Computed values

Ag2TcI6 in R-3, rhombohedral by r2SCAN+rVV10 → maximum local moment m_max 2.21 μB, magnetisation μ_0M 0.00 T, E(lowest non-FM order) − E(FM) -24 meV per magnetic atom
NiB2O4 in P6122 by r2SCAN+U (remark: the magnetic order is undecided) → maximum local moment m_max 1.72 μB, magnetisation μ_0M 0.42 T
K3Ca2Cm3S8 in R-3m by r2SCAN → maximum local moment m_max 6.70 μB
Lu2MnPd2 in Immm, orthorhombic by r2SCAN → maximum local moment m_max 4.04 μB, magnetisation μ_0M 0.00 T, absolute value of the spin polarization at E_F 0.0 %, E(lowest non-FM order) − E(FM) -52.2 meV per magnetic atom
AuMoF8 in I-4m2 by r2SCAN+U → maximum local moment m_max 0.54 μB, magnetisation μ_0M 0.00 T, E(lowest non-FM order) − E(FM) -29 meV per magnetic atom
NaMnVF6 in P-31c, trigonal by PBE → maximum local moment m_max 4.23 μB, magnetisation μ_0M 0.30 T
BaFe4O7 in P1, triclinic by r2SCAN+U → maximum local moment m_max 3.85 μB, magnetisation μ_0M 0.00 T, E(lowest non-FM order) − E(FM) -212.9 meV per magnetic atom
Mn2SbBr in P-3m1 by r2SCAN+U+rVV10 → maximum local moment m_max 4.56 μB, magnetisation μ_0M 0.00 T, E(lowest non-FM order) − E(FM) -118.9 meV per magnetic atom
tungsten(III) fluoride in P63/mcm, hexagonal by r2SCAN+rVV10 → maximum local moment m_max 1.22 μB, magnetisation μ_0M 0.00 T, E(lowest non-FM order) − E(FM) -132 meV per magnetic atom
Ti2FeAu2 in I4/mmm, tetragonal by r2SCAN → maximum local moment m_max 2.24 μB, magnetisation μ_0M 0.09 T, absolute value of the spin polarization at E_F 13 %, E(lowest non-FM order) − E(FM) 9 meV per magnetic atom
V2ON in R-3m by PBE → maximum local moment m_max 0.83 μB, magnetisation μ_0M 0.00 T, absolute value of the spin polarization at E_F 0.0 %, E(lowest non-FM order) − E(FM) -19 meV per magnetic atom
BeMnSiO4 in Pc, monoclinic by r2SCAN+U → maximum local moment m_max 4.14 μB, magnetisation μ_0M 0.00 T, E(lowest non-FM order) − E(FM) -7 meV per magnetic atom
Pd2ClF3 in Pmn21, orthorhombic by r2SCAN → maximum local moment m_max 1.34 μB, magnetisation μ_0M 0.00 T
K2OsNbO6 in P63mc, hexagonal by r2SCAN → maximum local moment m_max 1.21 μB, magnetisation μ_0M 0.00 T, E(lowest non-FM order) − E(FM) -85 meV per magnetic atom
manganese(II) metasilicate in C2/c, monoclinic by r2SCAN+U → maximum local moment m_max 4.24 μB, magnetisation μ_0M 0.00 T, E(lowest non-FM order) − E(FM) -13 meV per magnetic atom
CePt4B in P6/mmm by PBE → maximum local moment m_max 0.65 μB, magnetisation μ_0M 0.01 T, absolute value of the spin polarization at E_F 0.0 %, E(lowest non-FM order) − E(FM) -1 meV per magnetic atom